Simulation summary

Formula, Symmetry, Case, Theory, Remark, Result
"loss of one H atom from adsorbed CHC(CH)O to the Ru(101̄5) surface, leaving CHC(C)O* and H*", -, -, optB88-vdW//rev-vdW-DF2, the same calculation in rev-vdW-DF2 missed its lab check, activation barrier from the adsorbed reactant 0.57 eV
"isolated slab of 6 cation layers cleaved from bulk α-Al₂O₃ (corundum, R3̄c) along the (112̄0) plane", -, "Miller indices referred to a 4.8 × 4.8 × 13.0 Å cell, 4 H₂O adsorbed per 36 Å² surface cell on each side", r²SCAN on r²SCAN+rVV10 geometries, the same calculation in r2SCAN+rVV10 missed its lab check, "surface energy (mean of both faces, relative to the crystal and free H2O at 0 K) -0.46 J/m²; energy change from the bare film (per H2O taken up, negative if favorable) -1.526 eV"
"butanal adsorbed on bare θ-TaN(0001), ending in Ta", -, "molecular adsorption, coverage 1.12 nm⁻²", r²SCAN+rVV10, "the surface is metastable, as it has a lower form", shortest bond from adsorbate C to surface Ta 2.28 Å; shortest bond from adsorbate O to surface Ta 2.11 Å; shortest bond from adsorbate H to surface Ta 2.01 Å; largest change in C-O bond length on adsorption 0.242 Å; largest change in C-H bond length on adsorption 0.045 Å; largest change in C-C bond length on adsorption 0.012 Å
the Al-terminated θ-CuAl2(110) / 7 atomic planes of Ti-terminated rock-salt TiN(111) / Al-terminated θ-CuAl2(110) junction, -, "listed from the bottom up, matched at 7:19:7 surface cells, strained by up to 1.8%, each crystal's close-packed rows turned from the last one's by 10° then 10°", PBEsol + Landauer transport, the same calculation in r2SCAN missed its lab check on sharp joins of pure metals; an idealized interface; may not be converged, specific resistance 5.04 fΩ m²; mean electron reflection probability 82.4 %; Landauer conductance per area 0.1636 ×10¹⁵ S/m²
gas-phase dissociative ionization e⁻ + Ir(EtCp)(CO)2 → Ir(CO)2⁺ + EtCp + 2 e⁻, -, -, r²SCAN-D4//ωB97X-D3(BJ), not checked against measurements; a ground state's spin is unsure, thermochemical threshold energy at 0 K 12.59 eV
a free-standing (111) film of 5 cation layers cut from non-polar orthorhombic (Pbcn) Hf0.5Zr0.5O2, -, "indexed on a 4.9 × 5.7 × 5.2 Å cell, Hf and Zr in alternate planes, with 4 H2O taken up on each face per 48 Å² cell", LDA on r²SCAN+rVV10 geometries, not checked against measurements; some molecules are loosely bound and turn easily; sensitive to the arrangement of H, magnitude of the difference between its faces' vacuum levels 0.74 eV
gaseous TaO2F, -, name: fluorodioxotantalum, ωB97X-D3(BJ), -, zero-point energy 0.210 eV
a shorted capacitor of wurtzite AlN (0001) between Ni(110) electrodes, -, "8 cation planes thick, fcc Ni strained to fit the film, abrupt single-domain model", LDA on r²SCAN+rVV10 geometries, the same calculation in r2SCAN+rVV10 missed its lab check; includes any change in the interface's bonding, change in the electron barrier on polarization switching (pointing away from the electrode minus toward it) 0.54 eV
low quartz (SiO₂), -, "Al replacing Si, N↑ − N↓ equivalent to 1 μB at q = 0 and 0 μB at q = -1", HISS, "other motions may carry the capture; the carrier moves to other atoms on the way, and a lower barrier may exist; such barriers missed their lab check, and real ones can be far lower", Marcus capture barrier (hole capture at charge -1) 0.03 eV
gas-phase reaction Si(CH3)3(NHSi(CH3)3) + Si(NH2)4 → Si(CH3)3(NHSi(NH2)3) + Si(CH3)3(NH2), -, second reactant: a molecular model of an amino group; surface modeled: silicon nitride, ωB97X-D3(BJ), -, Si-N distance (reacting bond in the first reactant) 1.73 Å; Si-N Mayer bond order (reacting bond in the first reactant) 1.08; Hirshfeld charge on the Si at the reaction site in the first reactant 0.42 e; H-N distance (reacting bond in the second reactant) 1.01 Å; H-N Mayer bond order (reacting bond in the second reactant) 0.95
the gas-phase reaction Hf(CH3O)(MeCp)2(CH3) + B(OH)(OSiH3)2 → Hf(OB(OSiH3)2)(CH3O)(MeCp)(CH3) + MeCpH, -, second reactant: a molecular model of boron's hydroxyl; surface modeled: silica; MeCpH: 1-methylcyclopentadiene, ωB97M-V//ωB97X-D3(BJ), not checked against measurements, reaction enthalpy at 298 K -13.4 kJ/mol; Gibbs energy of reaction at 100 °C and 1 bar -17.6 kJ/mol; Gibbs energy of reaction at 200 °C and 1 bar -17.9 kJ/mol; Gibbs energy of reaction at 300 °C and 1 bar -18.0 kJ/mol; Gibbs energy of reaction at 400 °C and 1 bar -18.0 kJ/mol
"hydroxylated monoclinic ZrO2(-111), with 4.5 bridging OH per nm²", -, "tricarbonyl(trimethylenemethane)ruthenium adsorbed on a full inhibitor layer of trimethoxy(propyl)silane (bound by Si(nPr)(OMe)3 + H* → SiC5H13O2* + CH4O; 2.3 per nm²), less one molecule per cell,, 1.33 nm² cell, gas at 10 Pa", transition-state theory on HSE06-D3(BJ)//r²SCAN+rVV10, not checked against measurements; with estimated vibrations, "log10 of the equilibrium fractional coverage by the intact molecule, ignoring reactions (250 °C) -1.9"
C, #227, extrinsic SF on (111), DFT-r2SCAN, not checked against measurements, fault energy 251 mJ/m²; fault energy before relaxation 304 mJ/m²
gas-phase reaction MoO2Cl2 → MoOCl2 + O, -, -, PBE0-D3(BJ), not checked against measurements, bond dissociation enthalpy at 298 K 571.6 kJ/mol; reaction entropy at 298 K and 1 bar 160 J/(mol K)
neutral Ni atom interacting with a neutral Ge atom in vacuum, -, "lowest state found, referenced to the free atoms", scalar-relativistic LDA, not checked against measurements, interaction energy (0.6 Å apart) 767.2 eV; interaction energy (0.7 Å apart) 447.8 eV; interaction energy (0.8 Å apart) 264.7 eV; interaction energy (0.9 Å apart) 157.9 eV; interaction energy (1 Å apart) 92.54 eV; interaction energy (1.1 Å apart) 54.05 eV
InP, F-43m, "slip by 1/2[1-10] on (111), in the shuffle set", LDA on r²SCAN geometries, not checked against measurements, unstable stacking fault energy (relaxed only along the normal) 932 mJ/m²
Cu-Al compound Cu₃Al, #59, "C interstitial defect, with lattice parameters ordered a < b", PBEsol + defect scattering theory, not checked against measurements, residual resistivity in the dilute limit (averaged over directions) 11.8 μΩ cm per at.%
"(B, Gd)-codoped w-AlN with B on 12.5% and Gd on 12.5% of cation sites", -, "fully relaxed Al₃₆B₆Gd₆N₄₈ supercell, one special quasi-random structure", DFT-HSE06, -, longitudinal sound speed along c at open circuit 8.61 km/s
"H adsorbed on clean Ge(100)-p(2×2) with tilted dimers, 7.8 atoms/nm²", -, "removal of one surface atom as GeH2(g), cell area 1.28 nm²", RPBE//r²SCAN+rVV10, "not checked against measurements; a rebuilt layer, which a real surface needn't reach; an upper bound", "removal energy (at the easiest site found, with any ligands taken from the surface) 2.73 eV"
Al(CH3CH(CH2)CH3)2(EtCp) adsorbed on Al/Co-terminated CoAl(110), -, -, r²SCAN+rVV10//rev-vdW-DF2, the same calculation in rev-vdW-DF2 missed its lab check; the program warned about an electronic state; the slab's lower magnetic state isn't used, "adsorption energy (negative if bound) -3.55 eV; formation energy (against Al(s), CH4(g) and H2(g)) 10.00 eV"
4H-SiC, -, "Ti interstitial defect, 4H polytype, charge +1, spin 3/2, about C3v symmetry, nucleus: C with 4 Si at 1.84 to 1.98 Å and 1 Ti at 2.12 Å, 2.12 Å from the atom with the most spin, mean of 3 alike", r²SCAN on HSE06 geometries, in a test radical the isotropic part was over 25% off the all-electron value, isotropic ¹³C hyperfine coupling a 0.48 MHz; axial ¹³C hyperfine coupling b (A∥ = a + 2b) -1.35 MHz
a Ge dangling bond (backed by two Ge and one O) near the interface of GeO2 on Ge(001), -, "0.9 Å into the Ge from interface 1, total charge 0, reaction: Ge-H → bare Ge + H in a nearby bond", r²SCAN + transition-state theory with a kT/h prefactor, "one path at one site in one model; more than one step, with one saddle converged; not checked against measurements", log10 of the zero-point-corrected forward rate per second (at 125 °C) -10.4; log10 of the zero-point-corrected forward rate per second (at 400 °C) -0.6; log10 of the zero-point-corrected reverse rate per second (at 125 °C) 5.2; log10 of the zero-point-corrected reverse rate per second (at 400 °C) 8.6
rutile SnO2, P42/mnm, "Hf on Sn's site, neutral, 1e20 defects/cm³, 300 K, relaxation-time approximation", HSE06 (partly with r²SCAN force constants) + T-matrix and Boltzmann transport, the same calculation in r2SCAN missed its lab check, phonon frequency (below which 50% of the heat is carried) 2.9 THz; phonon mean free path (below which 50% of the heat is carried) 70 nm
"amorphous mixed oxide of indium, gallium and zinc in the atomic proportions 1:1:2", -, "Zn atom (bonded to 3 O and 2 H; to 4 O without the defect; 1.71 Å from the defect) at an O vacancy holding two H (charge 0; as two H on metals; the missing O was bonded to 1 In and 3 Zn; nearest metals Zn at 1.8 Å, In at 2.1 Å, Zn at 2.1 Å, Zn at 2.6 Å and Zn at 3.5 Å)", HSE06 on r²SCAN geometries, such values missed their lab check; a learned potential made the glass, quadrupole coupling C_Q of ⁶⁷Zn 38.6 MHz
5-layer stack of BN in Ab Bc Cb Ba Ac stacking, -, "stacking sequence read from the bottom up, capital letters denote anions", optB86b-vdW, not checked against measurements, mean electrostatic potential at layer 2's atoms minus layer 1's (from the bottom) 161.1 mV; mean electrostatic potential at layer 3's atoms minus layer 2's (from the bottom) 8.0 mV; mean electrostatic potential at layer 4's atoms minus layer 3's (from the bottom) 141.6 mV; mean electrostatic potential at layer 5's atoms minus layer 4's (from the bottom) 117.9 mV
excess Rh atom in non-crystalline Mo₂C, -, "initial guess: largest voids, structure relaxed, mean across sites", RPBE on r²SCAN geometries, not checked against measurements; a learned potential made the glass, solution energy (against bulk Rh) 0.73 eV
gas-phase reaction SiF4(NHMe2) → SiF4 + HNMe2, -, -, ωB97M(2)//PBE0-D3(BJ), not checked against measurements, bond dissociation enthalpy at 298 K 53.3 kJ/mol
"gaseous N,N'-dimethyl-2,4-pentanediimine (enamine) (Hnacnac)", -, "C atom (bonded to 3 H and C; C-C 1.51 Å), free gas-phase molecule", r²SCAN+rVV10, -, bond length C-H 1.09 Å
gaseous BOF⁻, -, "doublet, anion of: fluorooxoboron", ωB97X-D3(BJ), the ion is at best metastable, zero-point energy 0.185 eV
a-InGaZnO₄, -, "O atom (bonded to 2 In and 1 Ga; 3.34 Å from the defect) at an O vacancy holding one H (charge -1; as H on metal; the missing O was bonded to 3 In and 1 Ga; nearest metals Ga at 1.5 Å, Zn at 1.9 Å, Ga at 2.2 Å, Zn at 3.2 Å and Ga at 3.3 Å)", LAK on r²SCAN geometries, "such values missed their lab check; a learned potential made the glass; metals trap two of the electrons, and in HSE06 such forms are almost never as stable as charge +1", quadrupole coupling C_Q of ¹⁷O 4.95 MHz
"shorted BaTiO₃ FeCAP (P4mm phase, (001) orientation) with SrO-terminated SrRuO₃(001) on both sides", -, "17 cation planes thick, ending in TiO2, cubic perovskite SrRuO3 strained to fit the film, abrupt single-domain model, with Zr in place of all the outermost cations at its top interface, polarized away from the top interface", spin-polarized r²SCAN+rVV10 on geometries relaxed without spin, "the same calculation in HSE06 missed its lab check; a band edge is near the Fermi level in r2SCAN+rVV10, so carriers may spill into the film", electron barrier (interface that the polarization points away from) 0.85 eV; electron barrier (interface that the polarization points toward) 0.24 eV; hole barrier (interface that the polarization points away from) 1.37 eV; hole barrier (interface that the polarization points toward) 1.98 eV
HfCp(NMe2)3 adsorbed on bare anatase TiO2(101), -, "molecular adsorption, coverage 0.52 nm⁻²", r²SCAN+rVV10, "the gap nearly closes, so it's sensitive to the cell and method", net Bader charge on the adsorbate 0.25 e; vacuum level shift on adsorption -0.57 eV